Compound, Case, Theory, Remark, Result
rhombohedral LiTaO3, "As hopping between interstitial positions, triply positive", hybrid DFT (HSE06), -, migration barrier (in all three dimensions) 3.02 eV
diamond-cubic C, "Li hopping between interstitial positions, singly positive", hybrid DFT (HSE06), -, migration barrier (in all three dimensions) 1.93 eV
ZnO, "Cr migration by the interstitial mechanism, wurtzite, charge +3, unpaired electrons: 3", DFT (r2SCAN), this method missed its lab check, migration barrier (within the (0 0 1) plane) 1.25 eV
LaAlO3, "H migration by the interstitial mechanism, rhombohedral, charge +1", RPA+ on HSE06's orbitals, this method missed its lab check, migration barrier (in all three dimensions) 0.21 eV